crystal	symmetry	system	theory	remark	result
amorphous indium-zinc oxide (2:1 In:Zn)	-	In atom (bonded to 5 O; 3.79 Å from the defect) at interstitial H (charge -1; as a hydroxyl; nearest metals Zn at 2.5 Å, In at 2.5 Å, Zn at 2.5 Å, In at 2.9 Å and Zn at 3.1 Å)	DFT-r2SCAN	not checked against measurements; a learned potential made the glass; it may ionize in a larger cell; metals trap two of the electrons, and in HSE06 such forms are almost never as stable as charge +1; without the cell's charged background, about 0.2 eV higher per unit of positive charge; with the core hole its sign may differ	In 1s BE shift (initial state only) vs. mean In BE of the defect-free film 0.09 eV; In 1s binding energy shift in the initial-state approximation, relative to the same atom without the defect 0.13 eV
(2×1) reconstruction of clean Si(001)	-	band of the antisymmetric Ge-H stretch of GeH3 bonded to Si (one mode per cell) at the reacting site after the step GeH4(g) → GeH3* + H* (at the two atoms of one dimer (bare Si and bare Sn)), 2.4 nm² surface cell	DFT-PBEsol	not checked against measurements; the product may have lower forms; rough, from few k-points	absolute IR intensity A per cell (E ∥ surface, both directions summed) 190 km/mol
monoclinic ZrO2	-	Sr on the Zr site, charge -1, spin 1/2, about C1 symmetry, nucleus: Zr with 7 O at 2.03 to 2.44 Å, 2.04 Å from the atom with the most spin	r²SCAN on HSE06 geometries	this charge is never the stable one	⁹¹Zr quadrupole coupling constant CQ 28.8 MHz; net spin within the atom's Voronoi cell -0.016 electrons
low-density a-InGaZnO4 (ρ = 5.24 g/cm³)	-	O atom (bonded to 1 In, 1 Ga and 1 Zn; 3.13 Å from the defect) at an O vacancy with one H 2.8 Å away (charge -1; as H on metal; the missing O was bonded to 2 Ga and 2 Zn; the metals nearest to the vacant site are Ga at 1.5 Å, Ga at 1.6 Å, Zn at 2.5 Å, Zn at 2.8 Å and Ga at 3.6 Å)	DFT-r2SCAN	such values missed their lab check; a learned potential made the glass; metals trap two of the electrons, and in HSE06 such forms are almost never as stable as charge +1	nuclear quadrupole coupling constant C_Q of ¹⁷O -5.56 MHz; quadrupole asymmetry parameter η 0.75
amorphous SiO2 on amorphous InGaZnO4 (model 2)	-	In atom (bonded to 5 O at 1.99 to 2.39 Å; 4.2 Å from the defect's centre; 1.2 Å into the amorphous InGaZnO4 from the interface) at N on O's site with added H (charge +6; 0.2 Å into the amorphous InGaZnO4 from the interface) in a stack	r²SCAN ΔSCF on HSE06 geometries	atoms' shifts narrowly missed their lab check; one small model of the interface; includes a wider rearrangement of the stack; an unsure alignment; a final state kept from drawing electrons into an empty level	ΔBE(In 3d) vs. the interior mean of defect-free amorphous InGaZnO4 1.44 eV
the gas-phase abstraction Ru(acac)3 + CH3 → Ru(CH3C(O)CHC(CH2)O)(acac)2 + CH4	-	acac: acetylacetonate	ωB97M-V//ωB97X-D3(BJ)	this method missed its lab check on transition metals' reaction enthalpies	reaction enthalpy ΔHr (298 K) -48.1 kJ/mol; reaction Gibbs free energy (T = 100 °C, p = 1 bar) -44.4 kJ/mol; reaction Gibbs free energy (T = 200 °C, p = 1 bar) -43.4 kJ/mol; reaction Gibbs free energy (T = 300 °C, p = 1 bar) -42.3 kJ/mol; reaction Gibbs free energy (T = 400 °C, p = 1 bar) -41.2 kJ/mol
hydroxylated monoclinic-phase HfO2(-111) at 2.3 terminal OH, 2.3 bridging OH and 2.3 H2O per nm²	-	reaction O-H* + SiCl4 → O-SiCl3* + HCl (first ligand exchange), cell area 1.31 nm²	r²SCAN+rVV10	other bonds change too	energy of the slab's highest occupied state with respect to vacuum after reaction and desorption of any gaseous byproduct -6.84 eV; vacuum-aligned lowest empty level of the slab after reaction and purge of any gaseous product -2.05 eV; change in slab dipole per cell along the outward normal from before to after the step, once any volatile product has left -0.21 e Å
Ni2Si	Pnma, No. 62	Ga on the Ni site, lowest of the nonequivalent sites, elemental-reference or zero-vacancy-energy bounds for the rich limits, equilibrium with other compounds disregarded	RPBE on r²SCAN geometries	not checked against measurements	Ga impurity formation energy in the Ni-rich limit, referenced to bulk Ga 1.63 eV; Ga impurity formation energy in the Si-rich limit, referenced to bulk Ga 0.86 eV
AlN(10-10), with one OH on each top Al and one H on each top N	-	band of the O-H stretch of weakly hydrogen-bonded OH bonded to Al (4 modes per cell) at the reacting site before the step O-H* + HfCl4 → O-HfCl3* + HCl, 0.9 nm² cell	rev-vdW-DF2	-	intensity-weighted band center in the harmonic approximation 3617 cm⁻¹
α-cristobalite SiO2(101) with a single-silanol density of 4.9 nm⁻²	-	reaction O-InMe2* + MeNH2 → O-InMe(NHMe)* + CH4 (co-reactant's ligand exchange; following O-H* + InMe3 → O-InMe2* + CH4; the grafted In is bonded to one O and one OH of the surface), cell area 1.63 nm²	HSE06-D3(BJ)//r²SCAN+rVV10	not checked against measurements; includes a rearrangement of the surface	reactant adsorption energy (negative if bound) -1.07 eV
N on O's site near the interface of amorphous Al2O3 on amorphous InGaZnO4	-	6.6 Å into the amorphous InGaZnO4 from interface 2	DFT-HSE06	one site in one model; a metastable level; includes a wider rearrangement of the stack; this method missed its lab check	ε(0/-1) − E_VBM, a-InGaZnO4 1.01 eV
trigonal Te	-	substitutional F	DFT-HSE06	an unsure finite-size correction; a charge may not be stable; this method missed its lab check on levels	zero-phonon energy for electron capture at a centre of charge 0 0.35 eV; classical activation energy for non-radiative electron capture by a centre of charge 0 0.01 eV